Q: What does r2SCAN+rVV10 on rescaled rev-vdW-DF2 geometries give for H at a subsurface interstitial site of Mo(100) (the most weakly bound atom of an adsorbed layer of 15.1 H atoms/nm² (12 per cell), with the others left on the surface, most stable site 2.15 to 4.3 Å deep) (remark: the same calculation in rev-vdW-DF2 missed its lab check on pure metals)?
A: The energy relative to H on the surface is 1.14 eV.

Task: estimate the r2SCAN+rVV10 on rescaled rev-vdW-DF2 geometries result for interstitial H in the subsurface of Si-terminated PtSi(011) (axes b < a < c, the most weakly bound atom of an adsorbed layer of 10.1 H atoms/nm² (8 per cell), with the others left on the surface, most stable site 2.37 to 4.73 Å deep) (remark: the same calculation in rev-vdW-DF2 missed its lab check on pure metals; reference state: metastable, as a structure with two adatoms bonded lies lower).
Answer: energy relative to H on the surface 1.37 eV

Q: What does r2SCAN+rVV10 on rescaled rev-vdW-DF2 geometries give for subsurface interstitial H beneath the ferromagnetic Co(0001) surface (the most weakly bound atom of an adsorbed layer of 10.5 H atoms/nm² (5 per cell), with the others left on the surface, most stable site 2.15 to 4.3 Å deep) (remark: the same calculation in rev-vdW-DF2 missed its lab check on pure metals)?
A: The energy relative to H on the surface is 0.61 eV.